Calculated properties

1. Nb6GaGe [Pm-3]: DFT-PBE density of states within about 0.4 eV of the Fermi level 1.183 states/eV per atom, energy of mixing from Nb3Ge and Nb3Ga in the Pm-3n structure -0.229 meV/atom
2. ThCr2Si2-type BaPd2As2, Co substitutional on Pd (Co(Pd)), site fraction 1/10: DFT-PBEsol density of states within about 0.4 eV of the Fermi level 0.566 states/eV per atom, spin polarisation near the Fermi level -5.59 %, net spin moment of the cell 0.661 μB, largest spin moment on one atom 0.594 μB
3. Mn3AgN [C222], Mg substitutional on Mn (Mg(Mn)) (site 2 of 2), site fraction 1/18: DFT-PBEsol density of states within about 0.4 eV of the Fermi level 0.852 states/eV per atom, spin polarisation near the Fermi level -6.86 %, net spin moment of the cell 0.324 μB, largest spin moment on one atom 2.508 μB
4. BaFeCoAs2 [I-4m2]: DFT-PBEsol (remark: doubtful: the average over energy may be far from the value at the Fermi level itself, and can even change the other way) density of states within about 0.4 eV of the Fermi level 0.690 states/eV per atom
5. Si6Ge5Sn [P3m1]: DFT-PBE density of states within about 0.4 eV of the Fermi level 0.079 states/eV per atom
6. Cr2WMoN4 [P3m1], Ti substitutional on Mo (Ti(Mo)), site fraction 1/4: DFT-PBEsol density of states within about 0.4 eV of the Fermi level 0.578 states/eV per atom
7. ZrVC2 [P4/mmm], neutral C monovacancy (v(C)) (next to 4 V and 2 Zr), (001)-oriented, in-plane biaxial strain of +1.5%, supercell size 32 atoms: DFT-PBEsol density of states within about 0.4 eV of the Fermi level 0.393 states/eV per atom
8. InAlNSb [R3m]: DFT-PBE density of states within about 0.4 eV of the Fermi level 0.248 states/eV per atom
9. TaNb4N5 [P-6m2], neutral Nb-on-Ta antisite, 40-atom cell: DFT-PBEsol density of states within about 0.4 eV of the Fermi level 0.117 states/eV per atom
10. HfZrC2 [R-3m]: DFT-PBEsol density of states within about 0.4 eV of the Fermi level 0.158 states/eV per atom
11. FeNiB2 [P21/m], neutral Fe monovacancy (V(Fe)), supercell size: 32 atoms: DFT-PBEsol density of states within about 0.4 eV of the Fermi level 0.460 states/eV per atom
12. NbWS2Se2 [P3m1], neutral W monovacancy (V(W)), supercell size: 24 atoms: r2SCAN+SOC density of states within about 0.4 eV of the Fermi level 0.626 states/eV per atom
13. PdSe2 [Pa-3], neutral Pd vacancy, 24-atom cell: DFT-PBEsol density of states within about 0.4 eV of the Fermi level 0.573 states/eV per atom
14. rock-salt GeTe: DFT-r2SCAN density of states within about 0.4 eV of the Fermi level 0.140 states/eV per atom
15. TaW2N3 [P-6m2], O substitutional on N (O(N)) (site 3 of 4), 5.56% O-doped: DFT-PBEsol density of states within about 0.4 eV of the Fermi level 0.374 states/eV per atom
16. MoNiP [P-62m], As substituting for P (3-fold site), 11.1% As: DFT-PBE density of states within about 0.4 eV of the Fermi level 0.660 states/eV per atom
17. CoNi3Si4 [Pm]: DFT-PBE density of states within about 0.4 eV of the Fermi level 0.286 states/eV per atom
18. theta-TaN [P-6m2], neutral N vacancy, 36-atom cell: BLYP (remark: doubtful) density of states within about 0.4 eV of the Fermi level 0.165 states/eV per atom
19. Au2Bi [Fd-3m], neutral Bi monovacancy (V(Bi)), supercell size: 24 atoms: optB86b-vdW (remark: doubtful) density of states within about 0.4 eV of the Fermi level 0.336 states/eV per atom
20. TiPdGe [P-62m]: DFT (LDA) density of states within about 0.4 eV of the Fermi level 0.667 states/eV per atom
21. lacunar spinel GaNb4Se8, neutral Se monovacancy (V(Se)) (4-fold site), supercell size: 26 atoms: GFN1-xTB (tight binding) density of states within about 0.4 eV of the Fermi level 0.970 states/eV per atom
22. W14TaMo [I-42m]: r2SCAN+rVV10 density of states within about 0.4 eV of the Fermi level 0.390 states/eV per atom
23. SnGe3 [R3m], neutral interstitial H atom (H(i)), supercell size: 28 atoms: DFT-r2SCAN density of states within about 0.4 eV of the Fermi level 0.135 states/eV per atom
24. RuB2 [Pmmn], neutral O interstitial, 24-atom cell: AM05 density of states within about 0.4 eV of the Fermi level 0.260 states/eV per atom
25. TaSnS2 [P63/mmc], neutral S monovacancy (V(S)), supercell size: 32 atoms: DFT-r2SCAN (remark: doubtful) density of states within about 0.4 eV of the Fermi level 0.243 states/eV per atom
26. TiNb2Mo2N5 [P3m1]: DFT-PBE density of states within about 0.4 eV of the Fermi level 0.395 states/eV per atom
27. C15 CaAl2, La substitutional on Ca (La(Ca)), 25% La-doped: DFT-r2SCAN density of states within about 0.4 eV of the Fermi level 0.482 states/eV per atom
28. TaWMo2Si8 [Pmmm], In substituting for Si (next to 4 Mo, 5 Si and 1 Ta), 6.25% In: DFT-r2SCAN density of states within about 0.4 eV of the Fermi level 0.238 states/eV per atom
29. GeSiN2 [I-42d]: DFT-PBE density of states within about 0.4 eV of the Fermi level 0.096 states/eV per atom
30. Mo3IrCuAl3 [P3m1], neutral Ir self-interstitial (Ir(i)), supercell size: 32 atoms: DFT-PBEsol density of states within about 0.4 eV of the Fermi level 0.599 states/eV per atom
31. B20 NiSi [P213], Bi substitutional on Si (Bi(Si)), 12.5% Bi-doped: rev-vdW-DF2 density of states within about 0.4 eV of the Fermi level 0.419 states/eV per atom
32. Ta5Si3 [Fmmm], neutral Ta monovacancy (V(Ta)) (11-fold site), supercell size: 32 atoms: DFT-PBEsol density of states within about 0.4 eV of the Fermi level 0.352 states/eV per atom